At the HSE06 level, trigonal Hg₅BeS₃Se₃ (space group P3m1) shows a theoretical E_g (direct) of 0.248 eV. According to HSE06, AgAlSnS4 (space group C2) (on the lattice of AgAlGeS4) has a theoretical E_g (direct) of 2.146 eV. At the DD-RSH-CAM+SOC level, C8H19AlCl2N2 (space group P21) shows a theoretical E_g (direct) of 7.864 eV. At the r²SCANh level, Mg2CdZn2Se5 (space group I-4m2) (+3.6% uniaxial strain along [100], other dimensions held) shows a theoretical E_g (direct) of 2.440 eV.